Calculations on a pair of neutral Si and Zn atoms in vacuum (lowest state found, classical two-body scattering using the repulsive portion of V(R), COM collision energy) with scalar-relativistic ωB97M-V (remark: not checked against measurements) yield a cross section for momentum transfer at an energy of 100 eV of 2.99 Å², a cross section for momentum transfer at an energy of 300 eV of 1.78 Å², a cross section for momentum transfer at an energy of 1000 eV of 0.899 Å² and a cross section for momentum transfer at an energy of 3000 eV of 0.417 Å².
With a collision-limit estimate on PBE0-D3(BJ), we obtain for the gas-phase reaction Cu(allyl)2 → Cu(allyl) + allyl (remark: not checked against measurements) a log10 k∞ (s⁻¹), upper bound, 200 °C of 2.7, a log10 k∞ (s⁻¹), upper bound, 300 °C of 5.5 and a log10 k∞ (s⁻¹), upper bound, 400 °C of 7.4.
Calculations on Mo(110) with one top-layer Mo atom replaced by S (S shifts off the site during geometry optimization) with rev-vdW-DF2 yield a signed vertical distance of S above the clean slab's top atoms of 0.59 Å, an off-site displacement of S of 1.12 Å, a d_min(S–Mo) of 2.46 Å, a S Bader charge of -0.90 e and a maximum host-atom displacement of 0.19 Å.
Calculations on the reaction EtSH → SEt* + H* (by S-H scission; EtSH = ethanethiol) on amorphous HfO₂ film surface with an areal OH density of 6.7/nm² (A = 1.19 nm², P = 10 Pa) with transition-state theory on HSE06-D3(BJ)//r2SCAN+rVV10 (remark: r2SCAN+rVV10 missed its lab check on sticking probabilities; one patch of a glass that a learned potential made; other bonds change too; the product can fall back, so it assumes a further step that takes 1 s; with estimated vibrations) yield a common logarithm of the net per-site reaction rate in s⁻¹ at 150 °C, competition from other reactions ignored of -1.4, a common logarithm of the net per-site reaction rate in s⁻¹ at 250 °C, competition from other reactions ignored of -3.7, a common logarithm of the net per-site reaction rate in s⁻¹ at 350 °C, competition from other reactions ignored of -5.2 and a common logarithm of the net per-site reaction rate in s⁻¹ at 450 °C, competition from other reactions ignored of -6.3.
With r2SCAN+rVV10 + harmonic transition-state theory on rescaled rev-vdW-DF2 geometries and vibrations, we obtain for outward diffusion of F at the Al-terminated γ-TiAl(110) surface (indices of the four-atom cell, 1.5 F atoms/nm², from its most stable site 2.15 to 5 Å deep to that up to 2.15 Å deep) (remark: not checked against measurements; the slab may have a lower magnetic state) a log₁₀[k(200 °C)/s⁻¹] of 8.6, a log₁₀[k(300 °C)/s⁻¹] of 9.3 and a log₁₀[k(400 °C)/s⁻¹] of 9.8.
With DFT-r2SCAN, we obtain for a F-on-O substitution adjacent to a Hf-on-Si substitution (F(O)–Hf(Si)) in alpha-quartz SiO₂ (charge state +1) (remark: such values missed their lab check) an initial-state ΔEB(O 1s) w.r.t. perfect crystal (one atom at r = 4.2 Å from defect center, higher-valued of 2 site types at this r) of 0.56 eV, a Si 2p EB(defective) − EB(pristine) in the initial-state picture for an atom 4.5 Å from the defect centre of 1.71 eV, a Si 2p EB(defective) − EB(pristine) in the initial-state picture for an atom 4.6 Å from the defect centre of 1.20 eV, a Si 2p EB(defective) − EB(pristine) in the initial-state picture for an atom 4.7 Å from the defect centre of 1.21 eV, an O 1s EB(defective) − EB(pristine) in the initial-state picture for an atom 4.8 Å from the defect centre of 1.17 eV and an O 1s EB(defective) − EB(pristine) in the initial-state picture for an atom 6.0 Å from the defect centre of 1.31 eV.
With LC-ωPBE-D3(BJ)/SMD//B3LYP-D4, we obtain for HF attack on an Al(OH)₂(H₂O)-NHAl(OH)₂(H₂O) cluster representing AlN with Al–N bond rupture in aqueous medium (3 additional explicit waters, etchant concentration 1 mol/L, via initial coordination of the entering group to the metal) (remark: this method missed its lab check; the metal has fewer neighbors than in many solids, so may react far more easily than its film; the metal may hold too few waters; ωB97M-V's barriers on metals are below measured ones; forms with a further bridge, which can be much lower, were left out) a ΔG‡ at 25 °C (maximum rise in G from the reactants or any prior minimum) of 52.1 kJ mol⁻¹ and a decadic logarithm of the Eyring–Polanyi rate per bond in s⁻¹ at 25 °C with etchant at 1 mol dm⁻³ of 3.7.
With DD-PBE0 on HSE06 geometries, we obtain for a P-on-Si substitution adjacent to a vacancy on the N sublattice (P(Si)–V(N)) in β-Si₃N₄ (charge -3, spin 1/2, on the N site with 3 Si at a mean 1.74 Å, about Cs symmetry, nucleus: Si with 4 N at 1.63 to 1.78 Å, 4.07 Å from the atom with the most spin) (remark: its atoms moved far from the named sites; the isotropic part lacks core polarization) an isotropic HFCC of ²⁹Si of -23.8 MHz and an axial component b of the ²⁹Si hyperfine tensor (A∥ = a + 2b) of -2.43 MHz.